Computed values

| compound | space group | case | functional | remark | result |
|---|---|---|---|---|---|
| pristine Si0.5Ge0.5(100) with buckled dimers in a p(2×2) arrangement | - | O atom (bonded to C, and to Si of the surface) of intact adsorbed acetylacetone (enol), coverage = 0.82/nm2 | r²SCAN ΔSCF on r²SCAN+rVV10 geometries | not checked against measurements; one random arrangement of the alloy | core-level O 1s binding-energy shift (relative to O bonded to C in gaseous Hacac) -0.38 eV; initial-state part of the O 1s shift (relative to O bonded to C in gaseous Hacac) 1.49 eV; final-state (screening) part of the O 1s shift (relative to O bonded to C in gaseous Hacac) -1.87 eV |
| monoclinic ordered Sc0.125Al0.875N | Cm, No. 8 | potassium on the aluminum site (K(Al)), ordered compound, not a random alloy, Wyckoff site 2a, 4 × N at d_avg = 1.91 Å, Δμi = 0 for every element i (relative to the pure element) | rev-vdW-DF2 with HSE06 band edges | a lower state may be missing; not converged with the cell's size; not checked against measurements | formation energy with Fermi level in mid gap 6.89 eV; most stable charge with Fermi level in mid gap -2 e |
| gallium nitride | - | hydrogen-indium pair (H(i)–In(Ga)), spin magnetic moments of 1 and 0 μB in charge states 0 and -1, respectively, metastable in charge state 0 | HISS | one charge is never the lowest (negative U); the pair isn't bound at some charges; such values missed their lab check | relaxation energy (charge 0, from the geometry of charge -1) 0.90 eV; Huang Rhys factor (charge 0, from the geometry of charge -1) 21; effective phonon energy (charge 0, along the 0/-1 configuration coordinate) 38 meV; relaxation energy (charge -1, from the geometry of charge 0) 1.14 eV; Huang Rhys factor (charge -1, from the geometry of charge 0) 24; effective phonon energy (charge -1, along the 0/-1 configuration coordinate) 45 meV |
| monoclinic HfO2(010) between TiN(001) electrodes | - | added Si atom (bonded to 4 O at 1.61 to 1.68 Å; 3.1 Å into the monoclinic HfO2(010) from the electrode's outer plane) at Si on Hf's site (3.1 Å into the monoclinic HfO2(010) from the electrode's outer plane) in a stack | PBEsol ΔSCF on r²SCAN geometries | atoms' shifts narrowly missed their lab check; one small model of the interface; the stack has a lower, rebuilt form; includes a wider rearrangement of the stack; the oxide's binding energies are probably too high | core-level Si 2p binding energy (from the Fermi level, calibrated to one measured line) 103.32 eV |
| restructured a-Si3N4 with NH2 and NH | - | one impact of a neutral 5 eV O atom, incident along the normal, aimed at a point 0.1 Å from the highest Si atom, on a line that passes 0.60 Å from H 0.7 Å above the top and 0.66 Å from N at the top, slab at 0 K, at the moment of the greatest force on the projectile | r²SCAN molecular dynamics | the total energy wasn't well conserved; one trajectory, not a mean; a learned potential made the glass | kinetic energy of the projectile 0.05 eV |
| beta-Ga2O3 | C2/m | Cl on O's site next to N on O's site, charge +1, spin 1/2, on the O site with 3 Ga at a mean 1.91 Å and the O site with 3 Ga at a mean 1.87 Å, about C1 symmetry, nucleus: Cl with 3 Ga at 2.28 to 2.41 Å, part of the defect, 3.15 Å from the atom with the most spin | r²SCAN on HSE06 geometries | - | quadrupole coupling eQVzz/h of ³⁵Cl -14.4 MHz; net spin on the atom (in its Voronoi cell) 0.005 electrons |
| OH⁻ cleavage of Si-O in Si(C6H5)(OH)2-OSiH3(aq), a cluster model of a low-κ film or a silane monolayer | - | 3 added explicit waters, c(etchant) = 1 mol/L, along the associative path | ωB97M-V/SMD//B3LYP-D4 | this method missed its lab check | gas-phase electronic part of the Gibbs energy barrier at 25 °C 49.8 kJ/mol; continuum solvation part of the Gibbs energy barrier at 25 °C -0.7 kJ/mol; zero-point part of the Gibbs energy barrier at 25 °C -5.5 kJ/mol; thermal enthalpy part of the Gibbs energy barrier at 25 °C -0.9 kJ/mol; entropic (-TΔS) part of the Gibbs energy barrier at 25 °C 0.4 kJ/mol |
| gaseous AsH2(vinyl) | - | name: vinylarsine | binary-encounter-Bethe (BEB) theory on G0W0 levels//ωB97X-D3(BJ) | this method missed its lab check | peak total electron-impact ionization cross section 10.2 Å² |